DFT results

- RuReCl6 (Pnnm): r2SCAN+rVV10 energy of formation -0.82 eV per atom